Calculations on an F atom (bonded to C; one of 2 alike) of intact adsorbed CF2 on bare Al(111) slab (0.91 nm⁻² coverage) with RPBE ΔSCF on r2SCAN+rVV10 geometries (remark: not checked against measurements; at best metastable, as a reacted form is lower) yield a core-level F 1s binding-energy shift (relative to F bonded to C in gaseous CF2, after adding the adsorbate-free surface's work function) of -5.75 eV.

With r2SCAN ΔSCF on r2SCAN+rVV10 geometries, we obtain for an F atom (bonded to P of the surface; one of 2 alike) of reacted NF3 (split into N (on In and P), 2 × F (on P) and F (on In)) on bare InP(110) (coverage 0.68 per nm²) (remark: not checked against measurements; other products may be lower) a core-level F 1s binding-energy shift (relative to F bonded to N in gaseous NF3) of -3.79 eV, an initial-state part of the F 1s shift (relative to F bonded to N in gaseous NF3) of -1.54 eV and a final-state (screening) part of the F 1s shift (relative to F bonded to N in gaseous NF3) of -2.25 eV.

Calculations on an F atom (in F5Mo; bonded to Mo, and to W of the surface; one of 2 alike) of reacted MoF6 (split into F5Mo (on O and W) and F (on W)) on W(110), with half a layer of O in threefold hollows (2×1) (coverage 0.88 per nm²) with PBEsol ΔSCF on r2SCAN+rVV10 geometries (remark: not checked against measurements; other products may be lower) yield a core-level F 1s binding-energy shift (relative to F bonded to Mo in gaseous MoF6, after adding the adsorbate-free surface's work function) of -3.32 eV.

With r2SCAN ΔSCF on r2SCAN+rVV10 geometries, we obtain for an F atom (bonded to 2 Zn of the surface) of reacted XeF2 (split into FXe (on O) and F (on Zn)) on wurtzite ZnO(10$\bar{1}$0) bearing 11.9 F per nm² after fluorination (0.75 nm⁻² coverage) (remark: not checked against measurements; the surface is metastable, as it has a lower form; other products may be lower) a core-level F 1s binding-energy shift (relative to F bonded to Xe in gaseous XeF2) of -0.59 eV, an initial-state part of the F 1s shift (relative to F bonded to Xe in gaseous XeF2) of 0.83 eV and a final-state (screening) part of the F 1s shift (relative to F bonded to Xe in gaseous XeF2) of -1.42 eV.

Calculations on an F atom (in ClF; bonded to Cl) of reacted ClF3 (split into ClF2 (on In and O) and F (on In)) on C-type (bixbyite) In$_2$O$_3$(111) without adsorbates (0.56 nm⁻² coverage) with HSE06 ΔSCF on r2SCAN+rVV10 geometries (remark: not checked against measurements; other products may be lower; less sure, as electrons probably drifted into a level that the hole pulls down) yield a core-level F 1s binding-energy shift (relative to F bonded to Cl in gaseous ClF3, a mean over 3 such atoms) of -2.45 eV.

Calculations on an F atom (bonded to C; F-C 1.33 Å; one of 3 alike) of intact adsorbed hexafluorobutadiene on bare, unpassivated (0001) surface of the α polymorph of Al$_2$O$_3$ (0.73 nm⁻² coverage) with r2SCAN ΔSCF on r2SCAN+rVV10 geometries (remark: not checked against measurements) yield a core-level F 1s binding-energy shift (relative to F bonded to C in gaseous C4F6, a mean over 3 such atoms) of -2.12 eV, an initial-state part of the F 1s shift (relative to F bonded to C in gaseous C4F6, a mean over 3 such atoms) of -1.15 eV and a final-state (screening) part of the F 1s shift (relative to F bonded to C in gaseous C4F6, a mean over 3 such atoms) of -0.97 eV.

Calculations on F$_\text{i}$–In$_\text{Ga}$ in wurtzite gallium nitride in P6$_3$mc (charge -1, atom: F with 5 Ga at 2.00 to 2.59 Å, 6 N at 2.32 to 2.46 Å and 1 In at 2.48 Å, part of the defect) with PBEsol ΔSCF on r2SCAN geometries (remark: such values missed their lab check, which had only other elements) yield a core-level F 1s binding-energy shift (relative to F on N's site at charge +2) of -3.27 eV.

Calculations on an F atom (bonded to C; F-C 1.38 Å; one of 2 alike) of intact adsorbed hexafluorobutadiene on bare Ru(0001) (coverage 0.99 per nm²) with PBEsol ΔSCF on r2SCAN+rVV10 geometries (remark: not checked against measurements) yield a core-level F 1s binding-energy shift (relative to F bonded to C in gaseous C4F6, a mean over 2 such atoms, after adding the adsorbate-free surface's work function) of -3.99 eV.